1. Hf₂O₃F₂ in Pmma: a learned potential, on a structure that the potential relaxed and DFT didn't equilibrium volume V_0 from ML force field relaxation only (no DFT relaxation) 13.82 Å^3/atom, E_f (MLIP energy and geometry, not DFT-relaxed) -3.855 eV per atom, machine-learned force field energy above the hull of competing phases (MLFF-optimised geometry, not optimised by DFT) 102 meV per atom
2. CuPCl8 in C2/c: a learned potential, on a structure that the potential relaxed and DFT didn't equilibrium volume V_0 from ML force field relaxation only (no DFT relaxation) 25.97 Å^3/atom, E_f (MLIP energy and geometry, not DFT-relaxed) -0.634 eV per atom, machine-learned force field energy above the hull of competing phases (MLFF-optimised geometry, not optimised by DFT) 55 meV per atom
3. PdBe4Zn in Pmma: a learned potential, on a structure that the potential relaxed and DFT didn't equilibrium volume V_0 from ML force field relaxation only (no DFT relaxation) 9.77 Å^3/atom, E_f (MLIP energy and geometry, not DFT-relaxed) -0.279 eV per atom, machine-learned force field energy above the hull of competing phases (MLFF-optimised geometry, not optimised by DFT) 43 meV per atom
4. Li₄Tc₆Pt₂H₃ in P3̄m1: a learned potential, on a structure that the potential relaxed and DFT didn't equilibrium volume V_0 from ML force field relaxation only (no DFT relaxation) 11.54 Å^3/atom, E_f (MLIP energy and geometry, not DFT-relaxed) -0.252 eV per atom, machine-learned force field energy above the hull of competing phases (MLFF-optimised geometry, not optimised by DFT) 94 meV per atom
5. Tm₃Pt₁₃Al₂ in P4/mmm: a learned potential, on a structure that the potential relaxed and DFT didn't equilibrium volume V_0 from ML force field relaxation only (no DFT relaxation) 16.40 Å^3/atom, E_f (MLIP energy and geometry, not DFT-relaxed) -0.825 eV per atom, machine-learned force field energy above the hull of competing phases (MLFF-optimised geometry, not optimised by DFT) 145 meV per atom
6. Zr₂CSb₂ in P3̄m1: a learned potential, on a structure that the potential relaxed and DFT didn't equilibrium volume V_0 from ML force field relaxation only (no DFT relaxation) 20.83 Å^3/atom, E_f (MLIP energy and geometry, not DFT-relaxed) -0.707 eV per atom, machine-learned force field energy above the hull of competing phases (MLFF-optimised geometry, not optimised by DFT) 110 meV per atom
7. HfPtP in P-6m2: a learned potential, on a structure that the potential relaxed and DFT didn't equilibrium volume V_0 from ML force field relaxation only (no DFT relaxation) 16.33 Å^3/atom, E_f (MLIP energy and geometry, not DFT-relaxed) -1.093 eV per atom, machine-learned force field energy above the hull of competing phases (MLFF-optimised geometry, not optimised by DFT) 121 meV per atom
8. Ba₃F₄ in P3̄m1: a learned potential, on a structure that the potential relaxed and DFT didn't equilibrium volume V_0 from ML force field relaxation only (no DFT relaxation) 26.38 Å^3/atom, E_f (MLIP energy and geometry, not DFT-relaxed) -3.486 eV per atom, machine-learned force field energy above the hull of competing phases (MLFF-optimised geometry, not optimised by DFT) 115 meV per atom
9. KTlSe in P4/nmm: a learned potential, on a structure that the potential relaxed and DFT didn't equilibrium volume V_0 from ML force field relaxation only (no DFT relaxation) 31.86 Å^3/atom, E_f (MLIP energy and geometry, not DFT-relaxed) -0.736 eV per atom, machine-learned force field energy above the hull of competing phases (MLFF-optimised geometry, not optimised by DFT) 86 meV per atom
10. MgNiIrH₆ in P312: a learned potential, on a structure that the potential relaxed and DFT didn't equilibrium volume V_0 from ML force field relaxation only (no DFT relaxation) 8.23 Å^3/atom, E_f (MLIP energy and geometry, not DFT-relaxed) -0.036 eV per atom, machine-learned force field energy above the hull of competing phases (MLFF-optimised geometry, not optimised by DFT) 191 meV per atom
11. KB2F7 in P212121: a learned potential, on a structure that the potential relaxed and DFT didn't equilibrium volume V_0 from ML force field relaxation only (no DFT relaxation) 13.56 Å^3/atom, E_f (MLIP energy and geometry, not DFT-relaxed) -3.175 eV per atom, machine-learned force field energy above the hull of competing phases (MLFF-optimised geometry, not optimised by DFT) 7 meV per atom
12. NaSnF₃ in Aem2: a learned potential, on a structure that the potential relaxed and DFT didn't equilibrium volume V_0 from ML force field relaxation only (no DFT relaxation) 16.19 Å^3/atom, E_f (MLIP energy and geometry, not DFT-relaxed) -2.618 eV per atom, machine-learned force field energy above the hull of competing phases (MLFF-optimised geometry, not optimised by DFT) 26 meV per atom